Calculated properties

## CH3CH2CH3* → CH3CHCH3* + H* on the Mo/Si-terminated (110) surface of tetragonal MoSi2
harmonic transition-state theory on rev-vdW-DF2 results
remark: this method missed its lab check on barriers
log10 of the rate constant of the forward reaction in s⁻¹ at 200 °C: 2.7
log10 of the rate constant of the forward reaction in s⁻¹ at 300 °C: 4.3
log10 of the rate constant of the forward reaction in s⁻¹ at 400 °C: 5.5
log10 of the reverse rate constant in s⁻¹ at 300 °C, per site at unit coverages: 7.8
log10 of the probability of reaction per surface impingement from the gas at 300 °C: -6.9

## the reaction Al(C2H5)2(acac)* → Al(C2H5)2* + acac* on Al/Ni-terminated NiAl(110), acac: acetylacetonate
harmonic transition-state theory on rev-vdW-DF2 results
remark: this method missed its lab check on barriers; DFT didn't follow the whole path
log10 of the rate constant of the forward reaction in s⁻¹ at 200 °C: 1.9
log10 of the rate constant of the forward reaction in s⁻¹ at 300 °C: 4.0
log10 of the rate constant of the forward reaction in s⁻¹ at 400 °C: 5.6
log10 of the reverse rate constant in s⁻¹ at 300 °C, per site at unit coverages: 4.2
log10 of the probability of reaction per surface impingement from the gas at 300 °C: -7.5